Relaxed structures from a DFT study of interstitial O near the interface of SiO2 on Si(111)

They can include metastable forms and reference structures, such as a clean host or a free molecule. Learned potentials proposed many of the starting structures, and made any amorphous part.

A periodic cell (H6O86Si182, charge -1, net moment 1 μB), relaxed in r2SCAN:
274
Lattice="11.5491 0 0 0 13.3358 0 -0.2515 0.7446 30.4363" pbc="T T T"
Si 9.531 3.635 0.568
Si 7.6 0.212 0.653
Si 11.429 0.297 0.695
Si 1.944 3.466 0.744
Si 0.021 6.912 0.739
Si 3.744 6.943 0.743
Si 1.842 10.291 0.716
Si 9.58 10.274 0.666
Si 5.6 10.35 0.689
Si 3.77 0.404 0.783
Si 5.661 3.612 0.819
Si 7.605 6.864 0.842
Si 7.583 9.181 1.343
Si 7.634 2.474 1.396
Si 11.448 2.521 1.445
Si 1.84 12.535 1.436
Si 1.886 5.73 1.495
Si 9.598 5.819 1.486
Si 3.745 9.168 1.512
Si 11.483 9.151 1.486
Si 5.663 12.538 1.51
Si 9.533 12.485 1.477
Si 5.65 5.829 1.585
Si 3.808 2.513 1.756
Si 7.616 9.173 3.75
Si 7.64 2.485 3.79
Si 11.467 2.506 3.825
Si 9.581 5.816 3.844
Si 11.476 9.155 3.839
Si 1.844 12.512 3.814
Si 9.544 12.493 3.833
Si 1.87 5.786 3.859
Si 5.682 5.834 3.918
Si 3.776 9.17 3.857
Si 5.687 12.514 3.865
Si 3.787 2.5 4.047
Si 9.551 1.38 4.612
Si 7.639 4.708 4.605
Si 1.856 8.032 4.601
Si 5.712 8.074 4.626
Si 9.534 8.056 4.594
Si 3.759 11.398 4.635
Si 7.618 11.376 4.605
Si 11.475 11.384 4.609
Si 1.822 1.374 4.664
Si 5.74 1.381 4.679
Si 3.778 4.73 4.733
Si 11.486 4.706 4.654
Si 1.836 1.37 7.023
Si 5.731 1.376 7.026
Si 9.555 1.379 6.976
Si 7.643 4.716 6.969
Si 11.49 4.711 7.005
Si 1.875 8.045 6.953
Si 5.721 8.069 6.984
Si 9.553 8.053 6.968
Si 3.775 11.393 6.998
Si 7.634 11.375 6.971
Si 11.478 11.382 6.969
Si 3.787 4.722 7.06
Si -0.046 6.951 7.732
Si 1.847 10.261 7.748
Si 3.784 0.277 7.794
Si 7.646 0.253 7.78
Si 11.46 0.254 7.788
Si 1.856 3.596 7.797
Si 5.732 3.605 7.78
Si 9.556 3.599 7.762
Si 7.633 6.94 7.767
Si 3.798 6.953 7.774
Si 5.708 10.285 7.775
Si 9.559 10.271 7.765
Si 11.462 0.249 10.147
Si 7.644 0.253 10.136
Si 1.869 3.595 10.147
Si 5.747 3.601 10.129
Si 9.562 3.602 10.114
Si 3.814 6.933 10.121
Si 7.644 6.942 10.135
Si -0.006 6.958 10.081
Si 1.853 10.252 10.104
Si 5.72 10.279 10.135
Si 9.571 10.274 10.134
Si 3.792 0.276 10.165
Si 9.621 5.855 10.809
Si -0.074 2.483 10.892
Si 3.817 2.521 10.918
Si 7.655 2.469 10.927
Si 1.897 5.82 10.912
Si 5.721 5.81 10.933
Si -0.064 9.151 10.935
Si 3.786 9.154 10.876
Si 7.649 9.17 10.919
Si 1.853 12.466 10.885
Si 5.721 12.491 10.945
Si 9.54 12.481 10.967
Si 9.703 5.894 13.13
Si -0.071 2.481 13.236
Si 3.784 9.146 13.215
Si 1.843 12.447 13.232
Si 3.829 2.541 13.274
Si 7.668 2.487 13.289
Si 1.94 5.81 13.28
Si 5.75 5.792 13.304
Si -0.068 9.146 13.315
Si 7.657 9.175 13.285
Si 5.72 12.502 13.315
Si 9.514 12.49 13.345
Si 7.824 4.776 13.833
Si 1.893 1.368 13.864
Si -0.008 4.707 13.996
Si 5.718 8.044 13.959
Si 3.779 11.347 14.011
Si 5.711 1.403 14.097
Si 9.578 1.39 14.128
Si 1.886 8.029 14.052
Si 9.547 8.03 14.113
Si -0.104 11.378 14.073
Si 3.816 4.722 14.238
Si 7.599 11.359 14.201
O 6.535 3.902 16.143
Si 7.92 4.788 16.14
Si 1.884 1.321 16.15
Si -0.041 4.694 16.341
Si 5.69 8.017 16.28
Si 3.694 11.24 16.347
Si 1.868 7.997 16.41
Si 11.366 11.362 16.435
Si 5.571 1.24 16.451
Si 9.556 1.401 16.522
Si 9.506 7.962 16.515
Si 7.536 11.317 16.63
Si 3.644 4.728 16.712
Si 1.727 10.219 17.1
Si 3.67 13.429 17.071
Si 0.018 13.618 17.093
Si 1.736 3.436 17.164
Si 7.485 6.824 17.166
Si -0.043 6.892 17.177
Si 7.561 13.627 17.212
Si 5.492 3.434 17.295
Si 9.646 3.665 17.256
Si 3.839 7.04 17.338
Si 5.54 10.129 17.289
Si 9.493 10.166 17.315
H 3.623 13.433 18.551
O 6.182 3.847 18.731
O 6.926 6.449 18.705
O 1.648 10.285 18.74
O 0.496 13.786 18.681
O 7.419 0.535 18.843
O 1.445 3.004 18.753
O 9.781 3.886 18.903
O 4.127 7.434 18.943
O 5.23 9.846 18.914
O 9.564 9.927 18.968
Si 0.162 6.805 19.508
Si 1.157 1.635 19.567
Si 6.575 5.148 19.629
H 1.201 5.823 19.898
Si 4.526 8.723 19.878
O 10.248 6.267 20.065
O 0.594 8.267 20.129
O 7.976 11.654 20.082
Si 9.534 4.805 20.224
Si 1.604 9.547 20.165
Si 8.024 13.26 20.19
O 2.526 1.12 20.262
Si 8.903 10.364 20.375
O 9.531 13.779 20.398
O 7.934 4.868 20.456
O 5.318 5.347 20.648
O 3.131 9.184 20.558
O 0.119 1.902 20.772
O 7.984 9.223 21.056
O 5.524 8.481 21.156
O 1.101 10.636 21.24
O 10.036 10.723 21.449
Si 10.632 0.886 21.484
O 4.763 1.385 21.538
O 7.19 13.742 21.452
O 10.134 4.157 21.559
Si 3.163 1.47 21.694
Si -0.13 11.281 22.04
O -0.15 12.894 21.98
O 2.726 2.968 22.146
Si 6.709 9.158 22.053
Si 5.191 5.503 22.257
Si 6.01 0.86 22.411
O 1.381 6.79 22.599
O 6.314 10.635 22.594
O 10.016 1.776 22.699
O 6.633 6.102 22.659
O 3.935 6.429 22.736
O 2.641 13.775 22.841
Si 10.44 3.342 22.905
H 0.596 7.195 22.973
O 5.126 4.098 23.056
O 0.436 3.43 23.276
O 5.528 12.972 23.32
O 6.588 1.991 23.391
Si 2.003 3.385 23.542
O 7.091 8.409 23.461
Si 2.56 6.333 23.615
O -0.014 10.824 23.572
Si 6.03 11.56 23.886
Si 7.012 6.888 24.004
Si 5.986 3.272 24.142
O 2.473 4.801 24.097
O 9.707 4.018 24.161
Si 2.275 0.694 24.408
O 8.413 6.329 24.623
O 2.363 2.283 24.668
O 0.754 13.594 24.679
O 7.221 4.057 24.793
O 4.82 11.014 24.802
O 7.329 11.76 24.848
O 2.295 10.862 24.941
H 9.865 13.069 24.876
O 5.784 6.602 25.046
O 2.385 7.154 25.011
Si 0.712 10.573 24.979
Si 8.634 4.768 25.074
O 0.574 9.011 25.31
O 3.314 13.225 25.347
O 5.012 2.863 25.362
Si 3.546 11.638 25.581
Si 11.11 13.059 25.639
Si 1.478 7.932 26.102
O 0.022 11.551 26.067
Si 7.539 11.983 26.444
O 9.062 4.674 26.629
Si 5.732 6.268 26.639
O 7.52 13.55 26.831
Si 5.08 3.256 26.931
O 8.942 11.3 26.885
O 10.941 13.982 26.941
O 5.804 4.706 27.035
O 0.355 7.123 26.97
O 7.041 7.038 27.146
O 2.482 8.6 27.186
O 3.758 11.425 27.172
O 4.364 6.801 27.277
O 6.362 11.259 27.25
O 3.62 3.331 27.591
O 5.9 2.119 27.718
O 8.466 2.427 27.808
O 10.917 3.168 27.79
O 10.633 9.375 27.787
O 1.553 1.787 27.914
Si 9.403 3.725 27.901
Si 7.294 1.353 27.96
Si -0.046 1.675 28.04
Si 3.765 8.086 28.033
O 4.904 9.225 28.043
Si 5.021 10.834 28.006
O 9.469 7.055 28.087
Si 10.911 7.787 28.079
Si 9.314 10.279 28.085
O 8.071 9.244 28.243
Si 7.97 7.632 28.293
Si 2.676 2.645 28.699
O 9.211 4.45 29.337
O 7.308 0.728 29.445
O 11.069 1.099 29.483
O 0.013 7.619 29.538
O 3.366 7.685 29.531
O 9.472 11.119 29.45
O 5.074 11.376 29.513
O 3.504 1.586 29.613
O 1.969 3.824 29.579
O 7.269 7.225 29.671
H 1.603 10.995 29.658
H 5.243 4.377 29.773

A periodic cell (H6O86Si182), relaxed in HSE06:
274
Lattice="11.5491 0 0 0 13.3358 0 -0.2515 0.7446 30.4363" pbc="T T T"
Si 9.537 3.608 0.56
Si 7.641 0.181 0.712
Si 11.442 0.268 0.725
Si 9.562 10.247 0.697
Si 1.837 10.27 0.744
Si 5.586 10.325 0.692
Si 3.772 0.371 0.833
Si 1.938 3.435 0.771
Si 5.667 3.592 0.846
Si 0.01 6.904 0.755
Si 3.744 6.914 0.751
Si 7.591 6.857 0.864
Si 7.643 2.456 1.409
Si 7.567 9.165 1.377
Si 11.443 2.495 1.462
Si 1.879 5.709 1.488
Si 9.59 5.797 1.475
Si 3.739 9.14 1.525
Si 11.476 9.136 1.51
Si 1.845 12.505 1.477
Si 5.676 12.51 1.516
Si 9.558 12.451 1.526
Si 5.648 5.807 1.607
Si 3.813 2.494 1.773
Si 7.648 2.47 3.793
Si 11.468 2.489 3.832
Si 1.869 5.771 3.849
Si 9.58 5.798 3.832
Si 7.611 9.157 3.769
Si 1.848 12.492 3.839
Si 5.682 5.818 3.93
Si 3.774 9.148 3.868
Si 11.474 9.141 3.854
Si 5.696 12.492 3.866
Si 9.56 12.471 3.867
Si 3.792 2.486 4.057
Si 9.555 1.366 4.621
Si 7.641 4.694 4.603
Si 11.485 4.695 4.645
Si 1.85 8.012 4.61
Si 9.532 8.036 4.595
Si 5.709 8.056 4.64
Si 3.767 11.378 4.638
Si 7.622 11.36 4.613
Si 11.484 11.365 4.635
Si 1.824 1.362 4.667
Si 5.746 1.363 4.674
Si 3.773 4.719 4.733
Si 1.84 1.362 7.017
Si 5.737 1.363 7.013
Si 9.561 1.371 6.976
Si -0.057 4.705 6.989
Si 7.649 4.707 6.957
Si 1.865 8.028 6.96
Si 9.552 8.038 6.963
Si 5.719 8.054 6.99
Si 3.782 11.379 6.991
Si 7.638 11.362 6.967
Si 11.485 11.371 6.98
Si 3.786 4.715 7.054
Si 9.562 3.596 7.749
Si -0.061 6.933 7.748
Si 1.853 10.25 7.745
Si 7.651 0.241 7.765
Si 11.465 0.249 7.786
Si 3.788 0.267 7.779
Si 1.853 3.591 7.786
Si 5.734 3.597 7.757
Si 3.79 6.945 7.774
Si 7.634 6.926 7.765
Si 5.712 10.273 7.769
Si 9.562 10.259 7.758
Si -0.08 0.253 10.137
Si 3.795 0.273 10.14
Si 1.866 3.598 10.127
Si 5.75 3.601 10.096
Si 9.572 3.606 10.091
Si -0.036 6.939 10.101
Si 3.8 6.938 10.115
Si 7.643 6.934 10.125
Si 1.855 10.251 10.09
Si 5.723 10.275 10.119
Si 9.573 10.271 10.117
Si 7.649 13.58 10.107
Si -0.073 2.488 10.88
Si 3.818 2.522 10.876
Si 7.666 2.466 10.865
Si 1.884 5.819 10.905
Si 5.71 5.81 10.899
Si 9.589 5.835 10.863
Si -0.064 9.149 10.913
Si 3.787 9.164 10.865
Si 7.653 9.166 10.894
Si 1.856 12.467 10.869
Si 5.723 12.491 10.916
Si 9.545 12.483 10.944
Si -0.06 2.494 13.219
Si 7.689 2.463 13.204
Si 3.84 2.556 13.218
Si 9.621 5.845 13.203
Si 3.789 9.167 13.197
Si 7.667 9.173 13.246
Si 1.853 12.458 13.21
Si 1.91 5.82 13.265
Si 5.713 5.803 13.255
Si -0.065 9.149 13.276
Si 5.727 12.499 13.274
Si 9.526 12.498 13.311
Si 1.911 1.384 13.822
Si 7.701 4.701 13.876
Si 5.722 8.056 13.916
Si 5.738 1.415 13.993
Si -0.026 4.711 14.009
Si 1.89 8.047 14.015
Si -0.098 11.381 14.034
Si 3.789 11.373 14
Si 9.592 1.396 14.103
Si 9.555 8.034 14.081
Si 7.611 11.36 14.141
Si 3.801 4.733 14.187
Si 1.956 1.364 16.103
Si 7.751 4.676 16.175
Si 5.733 8.061 16.226
Si 5.742 1.435 16.331
Si 3.763 11.37 16.342
Si 0.019 4.726 16.355
Si 1.912 8.06 16.358
Si 11.394 11.378 16.385
Si 9.625 1.423 16.497
Si 9.552 7.988 16.462
Si 7.567 11.339 16.544
Si 3.815 4.744 16.644
Si 7.549 6.831 17.028
Si 0.092 13.631 17.023
Si 3.825 13.609 17.01
Si 1.843 3.459 17.148
Si 5.875 3.665 17.119
Si 0.008 6.943 17.145
Si 1.788 10.299 17.054
Si 7.622 13.64 17.121
Si 9.653 3.698 17.224
Si 5.58 10.178 17.234
Si 3.879 7.081 17.255
Si 9.506 10.195 17.273
H 3.769 13.65 18.49
O 7.142 6.515 18.609
O 0.573 13.771 18.6
O 7.379 0.459 18.741
O 1.51 2.988 18.713
O 6.351 3.886 18.699
O 1.659 10.35 18.682
O 4.11 7.543 18.836
O 5.274 9.9 18.849
O 9.759 3.935 18.865
O 9.524 10.01 18.921
Si 1.172 1.623 19.522
Si 6.748 5.229 19.517
Si 0.241 6.852 19.477
H 1.316 5.904 19.847
Si 4.54 8.788 19.806
O 10.357 6.272 20.043
O 0.637 8.329 20.065
Si 1.628 9.618 20.11
O 7.881 11.634 20.138
Si 7.975 13.241 20.116
Si 9.607 4.837 20.216
O 9.519 13.671 20.236
O 2.497 1.104 20.278
O 5.372 5.708 20.295
Si 8.872 10.375 20.354
O 8.014 4.973 20.476
O 3.158 9.277 20.488
O 0.046 1.87 20.647
O 8.001 9.187 21.005
O 4.863 4.589 21.059
O 5.518 8.517 21.079
O 1.093 10.695 21.176
O 7.179 0.543 21.334
Si 10.561 0.847 21.35
O 10.026 10.716 21.411
O 4.724 1.404 21.539
O 10.219 4.169 21.538
Si 3.13 1.484 21.703
O 11.339 12.904 21.947
Si 6.732 9.073 22.003
Si -0.146 11.291 21.997
O 2.665 2.98 22.145
Si 5.994 0.847 22.346
O 9.809 1.733 22.483
Si 4.95 5.202 22.593
O 1.335 7.047 22.647
O 6.442 5.786 22.728
O 6.398 10.494 22.695
Si 10.362 3.225 22.831
O 3.808 6.298 22.932
O 2.626 13.796 22.86
H 0.599 7.536 23.014
O 5.57 12.869 23.148
O 0.328 3.012 23.266
O 7.114 8.159 23.291
O 6.521 1.926 23.409
Si 1.868 3.313 23.524
O 0.01 10.803 23.517
O 4.863 3.96 23.615
Si 2.364 6.339 23.673
Si 6.957 6.703 23.945
Si 6.045 11.525 23.874
O 2.001 4.816 24.006
O 9.662 3.897 24.103
Si 2.292 0.716 24.432
Si 5.962 3.057 24.385
O 8.36 6.162 24.563
O 2.406 2.309 24.677
O 0.782 13.611 24.731
O 4.81 11.031 24.785
O 7.228 3.874 24.919
Si 0.703 10.572 24.945
O 2.28 10.883 24.939
O 7.293 11.822 24.877
H 9.873 13.144 24.865
Si 8.631 4.635 25.07
O 5.778 6.575 25.063
O 2.284 7.063 25.117
O 0.572 9.015 25.307
O 3.34 13.233 25.343
Si 3.54 11.646 25.57
Si 11.11 13.066 25.64
O 5.195 2.473 25.669
O -0.032 11.533 26.012
Si 1.408 7.924 26.153
Si 7.474 12.018 26.476
O 9.139 4.61 26.607
Si 5.701 6.232 26.644
O 8.883 11.36 26.937
O 7.387 13.575 26.897
O 5.743 4.667 27.025
O 0.261 7.145 27
O 10.947 13.93 26.983
Si 5.128 3.173 27.122
O 7.014 6.971 27.182
O 2.424 8.564 27.239
O 3.73 11.42 27.165
O 4.34 6.785 27.275
O 6.317 11.239 27.253
O 3.635 3.278 27.683
O 8.524 2.372 27.795
O 10.959 3.123 27.832
O 10.561 9.39 27.797
O 1.565 1.725 27.943
Si 9.446 3.679 27.898
Si 3.735 8.058 28.039
O 4.853 9.213 28.036
Si 4.979 10.817 28.004
Si 7.331 1.348 28.071
Si -0.032 1.621 28.071
O 5.974 2.216 28.101
Si 10.842 7.813 28.114
Si 9.242 10.289 28.094
O 9.416 7.063 28.16
O 8.005 9.243 28.204
Si 7.913 7.636 28.306
Si 2.661 2.587 28.751
O 9.225 4.4 29.336
O 11.094 1.053 29.52
O 3.383 7.65 29.548
O 9.409 11.077 29.489
O 5.048 11.338 29.522
O 7.469 13.999 29.52
O 1.946 3.765 29.62
O -0.024 7.664 29.559
O 3.473 1.525 29.669
O 7.213 7.269 29.695
H 1.597 10.989 29.689
H 5.248 4.383 29.806

A periodic cell (H6O86Si182, charge -1, net moment 1 μB), relaxed in HSE06:
274
Lattice="11.5491 0 0 0 13.3358 0 -0.2515 0.7446 30.4363" pbc="T T T"
Si 9.554 3.605 0.567
Si 7.63 0.17 0.708
Si 11.444 0.261 0.742
Si 0.028 6.887 0.718
Si 3.748 6.921 0.727
Si 9.58 10.228 0.699
Si 5.593 10.316 0.703
Si 3.778 0.365 0.837
Si 1.948 3.423 0.768
Si 5.676 3.586 0.836
Si 7.626 6.846 0.848
Si 1.848 10.268 0.752
Si 7.652 2.45 1.402
Si 7.579 9.155 1.373
Si 11.454 2.49 1.475
Si 1.893 5.702 1.475
Si 9.614 5.792 1.486
Si 3.745 9.135 1.537
Si 11.492 9.116 1.504
Si 9.555 12.441 1.519
Si 1.849 12.502 1.488
Si 5.676 12.501 1.532
Si 5.662 5.811 1.572
Si 3.824 2.49 1.773
Si 7.65 2.471 3.788
Si 11.471 2.491 3.841
Si 1.872 5.772 3.841
Si 9.59 5.801 3.839
Si 7.614 9.156 3.767
Si 1.848 12.493 3.847
Si 5.686 5.824 3.905
Si 3.774 9.148 3.877
Si 11.479 9.135 3.851
Si 5.693 12.492 3.878
Si 9.555 12.47 3.862
Si 3.794 2.489 4.058
Si 9.553 1.367 4.623
Si 7.641 4.699 4.596
Si 1.851 8.009 4.618
Si 9.534 8.038 4.599
Si 5.711 8.057 4.642
Si 3.764 11.379 4.65
Si 7.621 11.36 4.619
Si 11.48 11.364 4.631
Si 1.827 1.365 4.675
Si 5.747 1.367 4.678
Si 3.779 4.725 4.726
Si 11.491 4.697 4.653
Si 1.837 1.371 7.024
Si 5.732 1.373 7.017
Si 9.553 1.38 6.979
Si 3.783 4.726 7.05
Si 7.642 4.717 6.954
Si 11.489 4.713 6.997
Si 1.858 8.034 6.969
Si 9.546 8.048 6.968
Si 5.715 8.063 6.995
Si 3.775 11.387 7.002
Si 7.632 11.372 6.974
Si 11.477 11.379 6.979
Si 3.783 0.277 7.788
Si 7.644 0.253 7.775
Si 11.458 0.258 7.788
Si 1.852 3.601 7.793
Si 5.728 3.608 7.761
Si 9.553 3.606 7.754
Si 7.629 6.935 7.772
Si 11.479 6.942 7.758
Si 3.785 6.953 7.782
Si 1.844 10.258 7.75
Si 5.706 10.284 7.78
Si 9.555 10.269 7.765
Si 3.784 0.289 10.149
Si 7.636 0.267 10.12
Si 11.455 0.269 10.14
Si 1.857 3.614 10.135
Si 5.737 3.618 10.101
Si 9.556 3.623 10.1
Si 7.631 6.949 10.135
Si -0.054 6.953 10.112
Si 3.789 6.953 10.124
Si 1.84 10.266 10.096
Si 5.712 10.296 10.131
Si 9.561 10.287 10.123
Si -0.086 2.506 10.886
Si 3.807 2.538 10.889
Si 7.649 2.489 10.886
Si 1.869 5.837 10.913
Si 5.699 5.825 10.913
Si 9.573 5.848 10.885
Si -0.08 9.165 10.923
Si 3.773 9.182 10.87
Si 7.64 9.182 10.904
Si 1.842 12.484 10.874
Si 5.712 12.515 10.936
Si 9.53 12.501 10.951
Si -0.081 2.517 13.225
Si 7.663 2.498 13.23
Si 3.824 2.578 13.232
Si 9.596 5.863 13.229
Si 3.77 9.192 13.201
Si 1.833 12.48 13.213
Si 1.886 5.845 13.27
Si 5.695 5.822 13.27
Si -0.087 9.168 13.286
Si 7.649 9.195 13.256
Si 5.711 12.537 13.3
Si 9.505 12.522 13.317
Si 1.891 1.407 13.827
Si 7.678 4.73 13.934
Si 5.7 8.077 13.918
Si 5.719 1.455 14.045
Si -0.044 4.731 14.027
Si 1.871 8.074 14.022
Si 3.771 11.4 14.003
Si 11.429 11.403 14.036
Si 9.568 1.422 14.11
Si 9.533 8.056 14.101
Si 3.773 4.759 14.19
Si 7.592 11.383 14.155
Si 1.929 1.386 16.107
Si 7.719 4.722 16.245
Si 5.708 8.082 16.223
Si 3.741 11.406 16.341
Si 5.716 1.511 16.397
Si -0.005 4.746 16.374
Si 1.888 8.094 16.364
Si 11.364 11.405 16.384
Si 9.591 1.454 16.5
Si 9.523 8.014 16.482
Si 3.768 4.779 16.636
Si 7.542 11.368 16.558
Si 3.802 13.643 17.02
Si 0.053 13.658 17.013
Si 7.513 6.883 17.095
Si -0.014 6.97 17.148
Si 1.764 10.336 17.052
Si 7.591 13.671 17.141
Si 1.819 3.472 17.168
Si 9.628 3.724 17.25
Si 5.824 3.768 17.203
Si 5.551 10.199 17.223
Si 3.852 7.11 17.259
Si 9.484 10.221 17.29
H 3.72 13.663 18.498
O 0.512 13.787 18.589
O 1.525 2.967 18.725
O 7.073 6.663 18.662
O 1.631 10.393 18.675
O 7.373 0.47 18.761
O 6.189 4.129 18.761
O 4.098 7.544 18.839
O 5.236 9.913 18.825
O 9.773 3.938 18.881
O 9.514 10.031 18.933
Si 1.144 1.607 19.532
Si 0.25 6.878 19.477
Si 6.634 5.429 19.667
H 1.357 5.955 19.815
Si 4.523 8.801 19.806
O 10.385 6.279 20.047
O 0.609 8.369 20.045
Si 1.607 9.649 20.102
O 7.867 11.638 20.146
Si 7.964 13.247 20.14
Si 9.589 4.866 20.221
O 2.427 0.992 20.279
O 9.509 13.674 20.254
O 8.017 5.061 20.428
Si 8.862 10.384 20.376
O 3.132 9.295 20.462
O 0.018 1.889 20.645
O 5.478 5.914 20.645
O 8.009 9.188 21.027
O 5.498 8.62 21.08
O 4.811 3.906 21.207
O 1.083 10.731 21.165
O 7.179 0.545 21.357
Si 10.543 0.869 21.367
O 10.021 10.74 21.424
O 4.664 1.193 21.503
O 10.183 4.186 21.546
Si 3.088 1.37 21.699
Si 6.73 9.066 22.022
Si -0.149 11.318 22.004
O 11.328 12.929 21.964
O 2.602 2.854 22.111
Si 5.072 5.176 22.221
Si 5.975 0.85 22.355
O 9.804 1.755 22.503
O 1.451 7.081 22.553
O 3.902 6.284 22.707
O 6.446 10.486 22.745
Si 10.35 3.255 22.846
O 6.581 5.602 22.781
O 2.592 13.712 22.891
H 0.677 7.458 22.972
O 5.654 12.889 23.236
O 6.436 2.015 23.337
O 0.318 3.062 23.28
O 7.064 8.088 23.262
Si 1.882 3.312 23.486
Si 2.518 6.327 23.525
O 0.031 10.826 23.519
O 4.838 4.12 23.594
O 2.062 4.83 23.889
Si 6.938 6.625 23.934
Si 6.094 11.52 23.916
O 9.645 3.91 24.12
Si 5.885 3.169 24.311
Si 2.282 0.712 24.45
O 8.341 6.164 24.64
O 2.39 2.308 24.659
O 4.847 11.046 24.825
O 0.773 13.613 24.779
Si 0.741 10.555 24.932
O 2.314 10.886 24.941
O 7.351 11.769 24.92
H 9.875 13.092 24.902
O 7.214 3.829 24.961
O 2.386 7.054 25.001
Si 8.596 4.62 25.09
O 5.759 6.583 25.067
O 0.631 8.985 25.243
O 3.335 13.245 25.377
O 5.128 2.518 25.595
Si 3.563 11.66 25.584
Si 11.117 13.023 25.67
O 0.001 11.491 26.022
Si 1.498 7.885 26.052
Si 7.525 12.001 26.507
O 9.127 4.57 26.628
Si 5.71 6.21 26.631
O 0.353 7.128 26.947
O 7.451 13.564 26.9
O 5.739 4.651 27.039
O 8.936 11.347 26.964
O 10.943 13.871 27.027
Si 5.11 3.162 27.06
O 7.028 6.932 27.191
O 2.486 8.555 27.154
O 3.758 11.427 27.181
O 4.369 6.764 27.316
O 6.364 11.251 27.312
O 3.631 3.26 27.678
O 10.962 3.089 27.833
O 10.625 9.366 27.779
O 8.527 2.358 27.9
Si 9.455 3.663 27.915
O 1.567 1.691 27.961
O 5.954 2.176 28.022
Si 3.76 8.063 28.014
O 4.887 9.212 28.035
Si 5.004 10.816 28.014
Si 7.319 1.333 28.067
Si -0.031 1.59 28.082
O 9.48 7.034 28.07
Si 10.912 7.78 28.05
Si 9.299 10.25 28.089
O 8.064 9.205 28.18
Si 7.976 7.594 28.266
Si 2.668 2.568 28.744
O 9.274 4.414 29.35
O 11.098 1.044 29.543
O -0.003 7.619 29.525
O 3.356 7.703 29.53
O 9.456 11.025 29.496
O 5.04 11.325 29.541
O 7.397 13.973 29.522
O 1.949 3.743 29.622
O 3.483 1.515 29.676
O 7.323 7.238 29.686
H 1.612 10.992 29.697
H 5.253 4.357 29.796
